Computed values

the vapor-phase conversion of SiH₃N(CH₃)₂ and Al(CH₃)₃ into SiH₂(CH₃)(N(CH₃)₂) and AlH(CH₃)₂ via exchange of ligands was studied in ωB97X-D3(BJ), where its molar activation entropy from infinitely separated reactants along the singlet reaction path at 1 bar and 298 K equals -197.4 J/(mol K) and its ΔZPVE from the separated reactants to the singlet TS equals 14.5 kJ/mol.

Within ωB97X-D3(BJ), the gas-phase abstraction Ir(MeCp)(cod) + CH3 → Ir(cyclo[CH2CH2CHCHCH2CHCHCH])(MeCp) + CH4 (cod: 1,5-cyclooctadiene) is found to have a doublet TS entropy relative to isolated reactants (T = 298 K, p = 1 bar) of -133.6 J/(mol K) and a ΔE_ZPE (doublet TS minus separated reactants) of -3.2 kJ/mol.

Within ωB97X-D3(BJ), the vapor-phase oxidative addition (OA) step RhCl(PF₃) + CH₃CH₂I → Rh(C₂H₅)ClI(PF₃) is found to have a molar activation entropy from infinitely separated reactants along the singlet reaction path at 1 bar and 298 K of -191.5 J/(mol K) and a ΔZPVE from the separated reactants to the singlet TS of 0.9 kJ/mol.

the gas-phase ligand exchange Pt(MeCp)(CH3)3 + SiH2I2 → Pt(MeCp)(CH3)2I + SiH2ICH3 was studied in ωB97X-D3(BJ), where its molar activation entropy from infinitely separated reactants along the singlet reaction path at 1 bar and 298 K equals -217.2 J/(mol K) and its ΔZPVE from the separated reactants to the singlet TS equals 4.7 kJ/mol.

the gas-phase reaction Si(CH3)3(NHSi(CH3)3) + HOSiH2OSiH2OH → Si(CH3)3(OSiH2OSiH2OH) + Si(CH3)3(NH2) (path: proton relay through the neighboring OH; second reactant: a molecular model of a pair of neighbouring silanols; surface modeled: silica) was studied in ωB97X-D3(BJ), where its molar activation entropy from infinitely separated reactants along the singlet reaction path at 1 bar and 298 K equals -238.1 J/(mol K) and its ΔZPVE from the separated reactants to the singlet TS equals 11.4 kJ/mol.

Within ωB97X-D3(BJ), the gas-phase ligand exchange MoO2Cl2 + Si2H6 → MoH(O)2Cl + SiH3SiH2Cl is found to have a molar activation entropy from infinitely separated reactants along the singlet reaction path at 1 bar and 298 K of -156.8 J/(mol K) and a ΔZPVE from the separated reactants to the singlet TS of 4.0 kJ/mol.

the gas-phase addition MoO2Cl2 + NH3 → MoO(NH2)(OH)Cl2 was studied in ωB97X-D3(BJ), where its molar activation entropy from infinitely separated reactants along the singlet reaction path at 1 bar and 298 K equals -150.9 J/(mol K) and its ΔZPVE from the separated reactants to the singlet TS equals -1.2 kJ/mol.

the gas-phase protolysis Mo(CH2CHCH2)Cp(CO)2 + HCOOH → Mo(CH2CHCH2)(HCOO)(CO)2 + CpH was studied in ωB97X-D3(BJ), where its molar activation entropy from infinitely separated reactants along the singlet reaction path at 1 bar and 298 K equals -182.3 J/(mol K) and its ΔZPVE from the separated reactants to the singlet TS equals -11.3 kJ/mol.

Within ωB97X-D3(BJ), the vapor-phase oxidative addition (OA) step PtCl₂(CO) + CH₄ → PtH(CH₃)Cl₂(CO) is found to have a molar activation entropy from infinitely separated reactants along the singlet reaction path at 1 bar and 298 K of -135.0 J/(mol K) and a ΔZPVE from the separated reactants to the singlet TS of -3.1 kJ/mol.

the metathesis reaction SiBr₄ + Al(CH₃)₃ → SiBr₃CH₃ + Al(CH₃)₂Br in the gas phase was studied in ωB97X-D3(BJ), where its molar activation entropy from infinitely separated reactants along the singlet reaction path at 1 bar and 298 K equals -181.3 J/(mol K) and its ΔZPVE from the separated reactants to the singlet TS equals 8.3 kJ/mol.

Within ωB97X-D3(BJ), the gas-phase reaction CH3CH2OH + Si(OCH3)(OSiH3)3 → CH3OH + Si(OSiH3)3(OCH2CH3) (second reactant: a molecular model of a methoxy group; surface modeled: silica) is found to have a molar activation entropy from infinitely separated reactants along the singlet reaction path at 1 bar and 298 K of -231.4 J/(mol K) and a ΔZPVE from the separated reactants to the singlet TS of 2.2 kJ/mol.

Within ωB97X-D3(BJ), the gas-phase reaction CoCp(CO)2 + Si(OH)(NH2)3 → Co(OSi(NH2)3)(CO)2 + CpH (second reactant: a molecular model of a silanol on nitride; surface modeled: silicon nitride) (remark: another of the model's groups binds in the highest saddle, which may lie too low) is found to have a molar activation entropy from infinitely separated reactants along the singlet reaction path at 1 bar and 298 K of -202.9 J/(mol K) and a ΔZPVE from the separated reactants to the singlet TS of -9.1 kJ/mol.

the gas-phase reaction MoOF4 + HOSiH2OSiH2OH → Mo(OSiH2OSiH2OH)(OH)F4 (second reactant: a molecular model of a pair of neighbouring silanols; surface modeled: silica) was studied in ωB97X-D3(BJ) (ωB97X-V for some structures), where its molar activation entropy from infinitely separated reactants along the singlet reaction path at 1 bar and 298 K equals -182.9 J/(mol K) and its ΔZPVE from the separated reactants to the singlet TS equals -5.0 kJ/mol.

Within ωB97X-D3(BJ), the gas-phase oxidative addition Rh(C2H4)Cp + CH3OH → RhH(C2H4)(CH3O)Cp is found to have a molar activation entropy from infinitely separated reactants along the singlet reaction path at 1 bar and 298 K of -173.3 J/(mol K) and a ΔZPVE from the separated reactants to the singlet TS of -2.9 kJ/mol.

Within ωB97X-D3(BJ), the gas-phase formation of MoO₂(SiH₃)F and HF from MoO₂F₂ and SiH₄ by silylation is found to have a molar activation entropy from infinitely separated reactants along the singlet reaction path at 1 bar and 298 K of -129.7 J/(mol K) and a ΔZPVE from the separated reactants to the singlet TS of -1.4 kJ/mol.

Within ωB97X-D3(BJ), the gas-phase reaction Si(CH3)2(N(CH3)2)2 + Si(OCH3)(OSiH3)3 → Si(CH3)2(N(CH3)2)(OSi(OSiH3)3) + N(CH3)3 (second reactant: a molecular model of a methoxy group; surface modeled: silica) is found to have a molar activation entropy from infinitely separated reactants along the singlet reaction path at 1 bar and 298 K of -246.6 J/(mol K) and a ΔZPVE from the separated reactants to the singlet TS of 5.8 kJ/mol.

the gas-phase reaction WF6 + SiH(NH2)3 → WHF5 + SiF(NH2)3 (second reactant: a molecular model of a hydride on nitride; surface modeled: silicon nitride) was studied in ωB97X-D3(BJ), where its molar activation entropy from infinitely separated reactants along the singlet reaction path at 1 bar and 298 K equals -170.2 J/(mol K) and its ΔZPVE from the separated reactants to the singlet TS equals 7.7 kJ/mol.

Within ωB97X-D3(BJ), the gas-phase ligand exchange SiF4 + Zn(C2H5)2 → SiF3CH2CH3 + Zn(C2H5)F is found to have a molar activation entropy from infinitely separated reactants along the singlet reaction path at 1 bar and 298 K of -169.7 J/(mol K) and a ΔZPVE from the separated reactants to the singlet TS of 3.1 kJ/mol.

Within ωB97X-D3(BJ), the gas-phase oxidative addition Ru(acac)2(CO) + HCl → RuH(acac)2Cl(CO) (acac: acetylacetonate) is found to have a molar activation entropy from infinitely separated reactants along the singlet reaction path at 1 bar and 298 K of -151.3 J/(mol K) and a ΔZPVE from the separated reactants to the singlet TS of 6.5 kJ/mol.

the gas-phase oxidative addition Ru(CO)4 + H2O → RuH(OH)(CO)4 was studied in ωB97X-D3(BJ), where its molar activation entropy from infinitely separated reactants along the singlet reaction path at 1 bar and 298 K equals -144.2 J/(mol K) and its ΔZPVE from the separated reactants to the singlet TS equals -2.7 kJ/mol.

the vapor-phase exchange reaction of NbCl₅ with SiH₃N(CH₃)₂ yielding Nb(N(CH₃)₂)Cl₄ and SiH₃Cl was studied in ωB97X-D3(BJ), where its molar activation entropy from infinitely separated reactants along the singlet reaction path at 1 bar and 298 K equals -204.6 J/(mol K) and its ΔZPVE from the separated reactants to the singlet TS equals 9.6 kJ/mol.

Within ωB97X-D3(BJ), the metathesis reaction SiF₄ + Si₂H₆ → SiHF₃ + SiH₃SiH₂F in the gas phase is found to have a molar activation entropy from infinitely separated reactants along the singlet reaction path at 1 bar and 298 K of -142.7 J/(mol K) and a ΔZPVE from the separated reactants to the singlet TS of 6.2 kJ/mol.

the gas-phase reaction WF6 + Si(OH)(OSiH3)3 → W(OSi(OSiH3)3)F5 + HF (second reactant: a molecular model of a lone silanol; surface modeled: silica) was studied in ωB97X-D3(BJ), where its molar activation entropy from infinitely separated reactants along the singlet reaction path at 1 bar and 298 K equals -200.4 J/(mol K) and its ΔZPVE from the separated reactants to the singlet TS equals -0.4 kJ/mol.

the gas-phase protolysis Ir(EtCp)(chd) + HI → Ir(chd)I + EtCpH (EtCpH: 1-ethylcyclopentadiene, chd: 1,3-cyclohexadiene) was studied in ωB97X-D3(BJ), where its molar activation entropy from infinitely separated reactants along the singlet reaction path at 1 bar and 298 K equals -153.3 J/(mol K) and its ΔZPVE from the separated reactants to the singlet TS equals 11.4 kJ/mol.

the gas-phase abstraction Co(tmeda)Cl2 + H → Co(CH3N(CH2)CH2CH2N(CH3)CH3)Cl2 + H2 (tmeda: tetramethylethylenediamine) was studied in ωB97X-D3(BJ) (remark: spin-contaminated), where its ΔS_act at 298 K and 1 bar (triplet PES, separated reactants as reference) equals -115.8 J/(mol K) and its zero-point vibrational energy (ZPVE) contribution to the enthalpy of activation from the isolated reactants on the triplet surface equals 8.4 kJ/mol.

the gas-phase ligand exchange GeCl4 + Al(N(CH3)2)3 → GeCl3N(CH3)2 + Al(N(CH3)2)2Cl was studied in ωB97X-D3(BJ), where its molar activation entropy from infinitely separated reactants along the singlet reaction path at 1 bar and 298 K equals -172.0 J/(mol K) and its ΔZPVE from the separated reactants to the singlet TS equals 2.8 kJ/mol.

Within ωB97X-D3(BJ), the vapor-phase oxidative addition (OA) step RhCl(CO) + CH₄ → RhH(CH₃)Cl(CO) is found to have a molar activation entropy from infinitely separated reactants along the singlet reaction path at 1 bar and 298 K of -129.0 J/(mol K) and a ΔZPVE from the separated reactants to the singlet TS of -0.3 kJ/mol.

Within ωB97X-D3(BJ), the gas-phase reaction Si(CH3)3(NHSi(CH3)3) + cyclo[OSiH2OSiH2OSiH2] → Si(CH3)3(NHSiH2OSiH2OSiH2OSi(CH3)3) (second reactant: a molecular model of a siloxane ring of three Si; surface modeled: silica) is found to have a molar activation entropy from infinitely separated reactants along the singlet reaction path at 1 bar and 298 K of -227.7 J/(mol K) and a ΔZPVE from the separated reactants to the singlet TS of 13.8 kJ/mol.

the gas-phase protolysis Ru(C2H5)Cp(CO)2 + HN(CH3)2 → Ru(N(CH3)2)Cp(CO)2 + C2H6 was studied in ωB97X-D3(BJ), where its molar activation entropy from infinitely separated reactants along the singlet reaction path at 1 bar and 298 K equals -177.6 J/(mol K) and its ΔZPVE from the separated reactants to the singlet TS equals -11.7 kJ/mol.

Within ωB97X-D3(BJ), the gas-phase reaction MoO2Br2 + Si(NH2)4 → MoO2(NHSi(NH2)3)Br + HBr (second reactant: a molecular model of an amino group; surface modeled: silicon nitride) (remark: another of the model's groups binds in the highest saddle, which may lie too low) is found to have a molar activation entropy from infinitely separated reactants along the singlet reaction path at 1 bar and 298 K of -182.6 J/(mol K) and a ΔZPVE from the separated reactants to the singlet TS of -5.9 kJ/mol.

Within ωB97X-D3(BJ), the gas-phase addition WO2Cl2 + HCl → WO(OH)Cl3 is found to have a molar activation entropy from infinitely separated reactants along the singlet reaction path at 1 bar and 298 K of -145.3 J/(mol K) and a ΔZPVE from the separated reactants to the singlet TS of 0.1 kJ/mol.

the gas-phase protolysis WH2Cp2 + N2H4 → WH2(NH2NH)Cp + CpH was studied in ωB97X-D3(BJ), where its molar activation entropy from infinitely separated reactants along the singlet reaction path at 1 bar and 298 K equals -164.6 J/(mol K) and its ΔZPVE from the separated reactants to the singlet TS equals -9.8 kJ/mol.